DFT results

Task: estimate the r2SCAN+D3(BJ)-ATM result for neutral B_i in rhombohedral Ca2Rh3As in R-3m (24-atom cell).
Answer: density of states N(E) averaged over approximately EF ± 0.4 eV 0.446 states/eV per atom

Q: What does PBEsol give for the (100) surface of Ba3Al2Ge2 in Immm (4.3 Å film)?
A: The electron work function is 2.51 eV.

Task: estimate the r2SCAN+rVV10 result for the (11-20) surface of Co2Cu3Al2 in R3m (6.5 Å film).
Answer: electron work function 4.42 eV

Q: What does HSE06 give for the (1 0 0) surface of tetragonal ScNiAlN in P4/nmm (9.9 Å film) (remark: doubtful: it includes the strain energy of another functional's geometry)?
A: The surface energy per unit area is 1.58 J/m^2.

Q: What does MS1 give for tetragonal Na2CdSnS4 in I-4?
A: The computed widest gap in the density of states around EF is 2.516 eV and the computed energy separation between the highest filled and lowest empty states is 2.516 eV.

Task: estimate the r²SCAN result for tetragonal SrRhNiSb2 in P4/nmm.
Answer: density of states N(E) averaged over approximately EF ± 0.2 eV 0.695 states/eV per atom

Task: estimate the rSCAN result for Zn_Al (site 3 of 8) in monoclinic Al8PAs5Sb2 in Cm (1 in 24) (remark: doubtful: it includes the strain energy of another functional's geometry).
Answer: substitutional energy 1.10 eV

Task: estimate the MVS result for Ca substituting for Ta in Ba4Ta2O9 in P63/m (1 in 4).
Answer: net spin magnetization integrated over the cell 3.016 μ_B and largest local spin magnetic moment μ_spin 0.809 μ_B

Q: What does PBEsol give for a neutral La-on-Au antisite (site 1 of 3) in La2Au4GaSi3 in P-4m2 (30-atom cell, from the pure elements)?
A: The defect formation enthalpy ΔHf is 1.78 eV.

Task: estimate the r²SCAN result for the (001) surface of HfNbSn in I4/mmm (7.6 Å film).
Answer: density of states N(E) averaged over approximately EF ± 0.2 eV 0.574 states/eV per atom

Task: estimate the PBEsol result for the (1 0 0) surface of tetragonal MnCoSn4 in I422 (12.9 Å film).
Answer: electron work function 4.25 eV

Task: estimate the HSE06 result for neutral H_i in tetragonal WPt6Ni in P4/mmm (32-atom cell, from the pure elements) (remark: doubtful: it includes the strain energy of another functional's geometry).
Answer: defect formation enthalpy ΔHf 0.32 eV

Task: estimate the B3LYP result for tetragonal K2PtBr4 in P4/mmm.
Answer: computed band gap 3.12 eV

Q: What does r²SCAN give for Pt_Pd (13-fold site) in tetragonal La2Rh2Pd4B in P4/mmm (1 in 16) (remark: doubtful)?
A: The density of states N(E) averaged over approximately EF ± 0.4 eV is 0.190 states/eV per atom.

Task: estimate the WC result for a (001) slab of MoPt2 (about 12 Å thick, with Ni for the outermost Pt).
Answer: density of states N(E) averaged over approximately EF ± 0.2 eV 1.036 states/eV per atom

Q: What does PBEsol give for Ba4SO3 in Cmce?
A: The formation enthalpy is -2.40 eV per atom.

Q: What does r²SCAN give for the (1 0 0) surface of tetragonal Sc4FeCo3 in I4/mmm (8.7 Å film) (remark: doubtful)?
A: The magnetization M is 0.37 Bohr magnetons per atom.

Q: What does HSE06 give for the (001) surface of LuVO3 in Pnma (7.7 Å film)?
A: The largest local spin magnetic moment μ_spin is 1.652 μ_B.

Task: estimate the vdW-DF2 result for the (0 0 1) surface of orthorhombic Tl2Pd3Se4 in Fmmm (12.0 Å film).
Answer: computed band gap 0.53 eV

Task: estimate the r²SCAN result for tetragonal Sc3NiIn2 in P4/mmm.
Answer: computed band gap 0.00 eV

Q: What does PET-OMat-S (machine-learned potential) give for tetragonal CaAuZn3 in I4mm?
A: The min. optical phonon freq. at Γ (imag. as negative) is 62.38 cm⁻¹.

Q: What does PET-MAD-S 1.6 (machine-learned potential) give for neutral Y_La (site 5 of 5) in tetragonal La12Y3Sc in P4/mmm (32-atom cell, from the pure elements) (remark: doubtful: it relaxed to a cell whose proportions differ from the given one's by over 8%)?
A: The defect formation enthalpy ΔHf is 0.08 eV.

Q: What does r²SCAN give for the (100) surface of WRu4Al3 in I4/mmm (8.5 Å film)?
A: The average nearest-neighbor distance is 2.541 angstrom, the separation of the film's two opposite outermost atomic planes is 6.487 angstrom and the shortest interatomic contact is 2.495 angstrom.

Task: estimate the PBEsol result for Co_Mn (next to 4 Mn and 4 Si) in cubic Mn3Si in Fm-3m (1 in 24) (remark: doubtful).
Answer: lattice parameter a 5.561 angstrom, average bond length at the dopant site (8 nearest neighbors) 2.410 angstrom and relative change in volume per atom -0.194 %

Task: estimate the PET-OMat-S (machine-learned potential) result for monoclinic TiZr4In in P2/m.
Answer: G_VRH 26.94 GPa, VRH Young's modulus 72.85 GPa, Poisson's ratio (Voigt–Reuss–Hill average) 0.352, speed of sound (longitudinal, polycrystalline) 4.207 km/s, polycrystalline shear wave velocity 2.010 km/s and elastic Debye temperature θD 240.5 K

Task: estimate the LDA result for Nb substituting for Ti in anti-CdI2-type Ti2O in P-3m1 (1 in 18) (remark: doubtful: it includes the strain energy of another functional's geometry).
Answer: substitutional energy 1.14 eV

Q: What does PET-MAD-S 1.6 (machine-learned potential) give for neutral V_Cu in monoclinic Au5Ag2Cu in C2/m (32-atom cell, from the pure elements)?
A: The defect formation enthalpy ΔHf is 0.46 eV.

Q: What does r²SCAN give for a neutral Ga vacancy (site 2 of 4) in Ce2NiGa10 in I4/mmm (26-atom cell, from the pure elements) (remark: doubtful: it includes the strain energy of another functional's geometry)?
A: The defect formation enthalpy ΔHf is -0.09 eV.

Q: What does HSE06 give for hexagonal Na3Sr3Sb2Bi in P-62m?
A: The computed Eg^dir is 1.194 eV and the reciprocal of the direction-averaged inverse hole effective mass is 0.279 m0.

Q: What does r²SCAN give for orthorhombic Ba3Au4 in Immm?
A: The density of states N(E) averaged over approximately EF ± 0.2 eV is 0.593 states/eV per atom.

Task: estimate the PBEsol result for neutral V_P (site 5 of 5) in rhombohedral In6AlP5Sb2 in R3m (42-atom cell).
Answer: computed energy separation between the highest filled and lowest empty states 0.000 eV

Task: estimate the mBEEF result for W_Ru in FeSi-type RuSi in P213 (1 in 16).
Answer: computed energy separation between the highest filled and lowest empty states 0.000 eV